DFT results

compound & symmetry & system & method & E_sol(Yb) [eV] & solution energy of Yb referenced to its chemical potential at saturation [eV] & lattice volume change per dissolved ytterbium atom [Å^3] \\
\hline
rhombohedral Zr3C & #166 & dilute Yb impurity & r2SCAN meta-GGA & 0.31 & 0.31 & 5.6 \\